r2SCAN predicts that a Ga atom (neighbours O at 1.79, 1.82 and 1.88 Å; nearest metal Zn at 3.10 Å; 1.86 Å from the defect) with the most spin in its sphere at an O vacancy (charge +1; the missing O was bonded to 1 In, 1 Ga and 2 Zn; nearest metals Ga at 1.9 Å, Zn at 2.0 Å, In at 2.5 Å, Zn at 2.6 Å and Zn at 3.3 Å) in am-InGaZnO4 (remark: not checked against measurements; a learned potential made the glass; it may ionize in a larger cell; this method's Ga and In couplings were 30 to 70% too small in two measured radicals; the isotropic part lacks core polarization; this form is never the stable one in HSE06) has an isotropic ⁶⁹Ga hyperfine interaction A_iso of 1107 MHz, a ⁶⁹Ga principal hyperfine coupling (smallest in magnitude) of 1057 MHz, a ⁶⁹Ga hyperfine tensor eigenvalue of second-largest magnitude of 1061 MHz and a ⁶⁹Ga hyperfine principal value (largest in magnitude) of 1204 MHz.